With r²SCAN, we obtain for an O atom (bonded to 4 Zn; 2.71 Å from the defect) at interstitial H (charge +1; as a hydroxyl; nearest metals Zn at 2.2 Å, Zn at 2.3 Å, Zn at 2.5 Å, Zn at 2.8 Å and Zn at 2.9 Å) in a-In-Zn-O (cation ratio In:Zn = 1:5) (remark: not checked against measurements; a learned potential made the glass; without the cell's charged background, about 0.2 eV higher per unit of positive charge; with the core hole its sign may differ) an initial-state O 1s binding-energy shift (relative to its element's mean in the defect-free film) of -0.02 eV and an initial-state O 1s binding-energy shift (relative to the same atom without the defect) of 0.12 eV.
With r²SCAN, we obtain for an O atom (bonded to 1 In and 2 Ga; 3.88 Å from the defect) at interstitial H (charge -1; as a hydroxyl; nearest metals In at 2.5 Å, In at 2.5 Å, In at 2.5 Å, Ga at 2.9 Å and Ga at 3.1 Å) in a-In-Ga-O (cation ratio In:Ga = 1:2) (remark: not checked against measurements; a learned potential made the glass; metals trap two of the electrons, and in HSE06 such forms are almost never as stable as charge +1; includes a lasting rearrangement of the glass; without the cell's charged background, about 0.2 eV higher per unit of positive charge; with the core hole its sign may differ) an initial-state O 1s binding-energy shift (relative to its element's mean in the defect-free film) of -0.19 eV and an initial-state O 1s binding-energy shift (relative to the same atom without the defect) of -0.02 eV.
With r²SCAN, we obtain for an O atom (bonded to 2 Ga and 1 Zn; 2.84 Å from the defect) at interstitial H (charge -1; as H on metal; nearest metals Zn at 1.7 Å, Zn at 1.8 Å, Ga at 3.0 Å, Ga at 3.1 Å and Ga at 3.1 Å) in a-Ga-Zn-O (cation ratio Ga:Zn = 1:1) (remark: not checked against measurements; a learned potential made the glass; usually not the lowest form at this charge; without the cell's charged background, about 0.2 eV higher per unit of positive charge; with the core hole its sign may differ) an initial-state O 1s binding-energy shift (relative to its element's mean in the defect-free film) of -0.18 eV and an initial-state O 1s binding-energy shift (relative to the same atom without the defect) of -0.29 eV.
Calculations on an O atom (bonded to 2 Ga and 1 Zn; 2.48 Å from the defect) at interstitial H (charge -1; as a hydroxyl; nearest metals Ga at 2.5 Å, Zn at 2.6 Å, Ga at 2.7 Å, Zn at 2.7 Å and Zn at 2.9 Å) in amorphous Ga-Zn oxide (Ga:Zn = 2:1) with r²SCAN (remark: not checked against measurements; a learned potential made the glass; metals trap two of the electrons; includes a lasting rearrangement of the glass; without the cell's charged background, about 0.2 eV higher per unit of positive charge; with the core hole its sign may differ) yield an initial-state O 1s binding-energy shift (relative to its element's mean in the defect-free film) of -0.64 eV and an initial-state O 1s binding-energy shift (relative to the same atom without the defect) of -0.49 eV.
With r²SCAN, we obtain for an O atom (bonded to 3 In and 1 Ga; 2.88 Å from the defect) at an O vacancy with one H 3.6 Å away (charge -1; as H on metal; the missing O was bonded to 3 In and 1 Zn; the metals nearest to the vacant site are In at 1.7 Å, In at 2.0 Å, In at 2.3 Å, In at 3.5 Å and In at 3.9 Å) in amorphous In-Ga-Zn oxide (In:Ga:Zn = 10:1:1) (remark: not checked against measurements; a learned potential made the glass; it may ionize in a larger cell; metals trap two of the electrons, and in HSE06 such forms are almost never as stable as charge +1; without the cell's charged background, about 0.2 eV higher per unit of positive charge; with the core hole its sign may differ) an initial-state O 1s binding-energy shift (relative to its element's mean in the defect-free film) of 0.24 eV and an initial-state O 1s binding-energy shift (relative to the same atom without the defect) of 0.07 eV.
With r²SCAN, we obtain for an O atom (bonded to 3 In; 3.35 Å from the defect) at interstitial H (charge +1; as a hydroxyl; nearest metals Zn at 2.3 Å, In at 2.6 Å, In at 2.7 Å, In at 2.8 Å and In at 3.0 Å) in a-In-Zn-O (cation ratio In:Zn = 2:1) (remark: not checked against measurements; a learned potential made the glass; without the cell's charged background, about 0.2 eV higher per unit of positive charge; with the core hole its sign may differ) an initial-state O 1s binding-energy shift (relative to its element's mean in the defect-free film) of -0.07 eV and an initial-state O 1s binding-energy shift (relative to the same atom without the defect) of -0.02 eV.
With r²SCAN, we obtain for an O atom (bonded to 1 In and 2 Ga; 3.20 Å from the defect) at interstitial H (charge -1; as H on metal; nearest metals Ga at 1.6 Å, Ga at 2.3 Å, Ga at 2.4 Å, Ga at 2.8 Å and Ga at 3.0 Å) in a-In-Ga-O (cation ratio In:Ga = 1:5) (remark: not checked against measurements; a learned potential made the glass; usually not the lowest form at this charge; without the cell's charged background, about 0.2 eV higher per unit of positive charge; with the core hole its sign may differ) an initial-state O 1s binding-energy shift (relative to its element's mean in the defect-free film) of -0.36 eV and an initial-state O 1s binding-energy shift (relative to the same atom without the defect) of -0.04 eV.
Calculations on an O atom (bonded to 3 In; 3.05 Å from the defect) at an O vacancy (charge +2; the missing O was bonded to 4 In; nearest metals In at 2.1 Å, In at 2.1 Å, In at 2.6 Å, In at 3.0 Å and In at 3.5 Å) in amorphous In2O3 with r²SCAN (remark: not checked against measurements; a learned potential made the glass; without the cell's charged background, about 0.2 eV higher per unit of positive charge; with the core hole its sign may differ) yield an initial-state O 1s binding-energy shift (relative to its element's mean in the defect-free film) of 0.04 eV and an initial-state O 1s binding-energy shift (relative to the same atom without the defect) of 0.29 eV.
With r²SCAN, we obtain for an O atom (bonded to 3 In; 3.11 Å from the defect) at an O vacancy holding one H (charge -1; as H on metal; the missing O was bonded to 1 In and 2 Ga; nearest metals In at 1.7 Å, Ga at 1.9 Å, Ga at 2.4 Å, In at 3.2 Å and Ga at 3.4 Å) in a-In-Ga-O (cation ratio In:Ga = 2:1) (remark: not checked against measurements; a learned potential made the glass; it may ionize in a larger cell; metals trap two of the electrons, and in HSE06 such forms are almost never as stable as charge +1; without the cell's charged background, about 0.2 eV higher per unit of positive charge; with the core hole its sign may differ) an initial-state O 1s binding-energy shift (relative to its element's mean in the defect-free film) of -0.21 eV and an initial-state O 1s binding-energy shift (relative to the same atom without the defect) of 0.03 eV.
With r²SCAN, we obtain for an O atom (bonded to 1 In and 2 Ga; 3.17 Å from the defect) at interstitial H (charge -1; as H on metal; nearest metals Zn at 1.8 Å, In at 1.8 Å, In at 2.7 Å, Zn at 3.3 Å and Zn at 3.3 Å) in amorphous In-Ga-Zn oxide (In:Ga:Zn = 3:2:1) (remark: not checked against measurements; a learned potential made the glass; usually not the lowest form at this charge; without the cell's charged background, about 0.2 eV higher per unit of positive charge; with the core hole its sign may differ) an initial-state O 1s binding-energy shift (relative to its element's mean in the defect-free film) of 0.10 eV and an initial-state O 1s binding-energy shift (relative to the same atom without the defect) of 0.01 eV.
With r²SCAN, we obtain for an O atom (bonded to 4 Zn; 3.69 Å from the defect) at an O vacancy holding two H (charge +2; as one H on metal and a hydroxyl; the missing O was bonded to 1 Ga and 3 Zn; nearest metals Ga at 1.8 Å, Zn at 1.9 Å, Zn at 2.5 Å, Ga at 3.2 Å and Zn at 3.2 Å) in a-Ga-Zn-O (cation ratio Ga:Zn = 1:5) (remark: not checked against measurements; a learned potential made the glass; without the cell's charged background, about 0.2 eV higher per unit of positive charge; with the core hole its sign may differ) an initial-state O 1s binding-energy shift (relative to its element's mean in the defect-free film) of -0.39 eV and an initial-state O 1s binding-energy shift (relative to the same atom without the defect) of 0.10 eV.
Calculations on an O atom (bonded to 3 In and 1 Zn; 2.76 Å from the defect) at an O vacancy holding two H (charge +2; as one H on metal and a hydroxyl; the missing O was bonded to 3 In; nearest metals In at 2.1 Å, In at 2.1 Å, In at 2.2 Å, In at 3.0 Å and In at 3.5 Å) in non-crystalline In–Ga–Zn oxide with [In]:[Ga]:[Zn] = 4:1:1 with r²SCAN (remark: not checked against measurements; a learned potential made the glass; the structure isn't a minimum in HSE06; without the cell's charged background, about 0.2 eV higher per unit of positive charge; with the core hole its sign may differ) yield an initial-state O 1s binding-energy shift (relative to its element's mean in the defect-free film) of 1.14 eV and an initial-state O 1s binding-energy shift (relative to the same atom without the defect) of 0.53 eV.
With r²SCAN, we obtain for an O atom (bonded to 2 In, 1 Ga and 1 Zn; 3.03 Å from the defect) at interstitial H (charge -1; as a hydroxyl; nearest metals Ga at 2.5 Å, Ga at 2.5 Å, Ga at 2.8 Å, In at 2.8 Å and In at 3.0 Å) in amorphous In-Ga-Zn oxide (In:Ga:Zn = 1:2:1) (remark: not checked against measurements; a learned potential made the glass; it may ionize in a larger cell; metals trap two of the electrons, and in HSE06 such forms are almost never as stable as charge +1; includes a lasting rearrangement of the glass; without the cell's charged background, about 0.2 eV higher per unit of positive charge; with the core hole its sign may differ) an initial-state O 1s binding-energy shift (relative to its element's mean in the defect-free film) of -0.26 eV and an initial-state O 1s binding-energy shift (relative to the same atom without the defect) of 0.14 eV.
With r²SCAN, we obtain for an O atom (bonded to 1 In, 2 Ga and 1 Zn; 2.64 Å from the defect) at an O vacancy with one H 3.4 Å away (charge -1; as H on metal; the missing O was bonded to 2 Ga and 2 Zn; the metals nearest to the vacant site are Zn at 1.3 Å, Zn at 1.6 Å, Ga at 2.3 Å, In at 2.8 Å and Ga at 3.2 Å) in amorphous InGaZnO4 (cooled at 3 K/ps) (remark: not checked against measurements; a learned potential made the glass; it may ionize in a larger cell; metals trap two of the electrons, and in HSE06 such forms are almost never as stable as charge +1; without the cell's charged background, about 0.2 eV higher per unit of positive charge; with the core hole its sign may differ) an initial-state O 1s binding-energy shift (relative to its element's mean in the defect-free film) of 0.40 eV and an initial-state O 1s binding-energy shift (relative to the same atom without the defect) of 0.25 eV.
Calculations on an O atom (bonded to 3 Ga; 2.99 Å from the defect) at an O vacancy holding one H (charge +1; as H on metal; the missing O was bonded to 1 Ga and 2 Zn; nearest metals Ga at 1.8 Å, Zn at 1.9 Å, Zn at 2.6 Å, Zn at 3.4 Å and Ga at 3.4 Å) in amorphous Ga-Zn oxide (Ga:Zn = 1:2) with r²SCAN (remark: not checked against measurements; a learned potential made the glass; without the cell's charged background, about 0.2 eV higher per unit of positive charge; with the core hole its sign may differ) yield an initial-state O 1s binding-energy shift (relative to its element's mean in the defect-free film) of 0.30 eV and an initial-state O 1s binding-energy shift (relative to the same atom without the defect) of 0.16 eV.
Calculations on an O atom (bonded to 3 Ga and 1 Zn; 3.92 Å from the defect) at interstitial H (charge -1; as H on metal; nearest metals Ga at 1.6 Å, Zn at 1.9 Å, Ga at 3.0 Å, Ga at 3.2 Å and Ga at 3.2 Å) in a-Ga-Zn-O (cation ratio Ga:Zn = 5:1) with r²SCAN (remark: not checked against measurements; a learned potential made the glass; usually not the lowest form at this charge; without the cell's charged background, about 0.2 eV higher per unit of positive charge; with the core hole its sign may differ) yield an initial-state O 1s binding-energy shift (relative to its element's mean in the defect-free film) of 0.39 eV and an initial-state O 1s binding-energy shift (relative to the same atom without the defect) of -0.04 eV.